Simulation summary

| Compound | Case | Functional | Remark | Interaction energy (0.35 Å apart) [eV] | Interaction energy (0.4 Å apart) [eV] | Interaction energy (0.45 Å apart) [eV] | Interaction energy (0.5 Å apart) [eV] | Interaction energy (0.6 Å apart) [eV] | Interaction energy (0.7 Å apart) [eV] |
|---|---|---|---|---|---|---|---|---|---|
| Li + Sr system (two neutral atoms in free space) | state: lowest found, energy reference: free atoms | scalar-relativistic ωB97M-V | not checked against measurements | 734.4 | 538.2 | 398.4 | 299.0 | 177.5 | 113.2 |